compound	case	functional	remark	net Ru growth per cycle (100 °C) [atoms/nm²]
thermal ALD of Ru on Ru(0001) from Ru(CH2CHCHCH2)(CO)3, then O2	doses: 10 Pa for 2 s then 100 Pa for 10 s, with 5 s purges	a mean-field microkinetic model on RPBE//rev-vdW-DF2 (worse than guessing on published processes)	this model missed its lab check; the precursor already loosens a ligand as it lands; the model has no sink for the precursor's carbon, so any that stays limits growth; no growth of Ru, with solid C favoured; that may be false, as this functional puts deposition too far uphill	0.00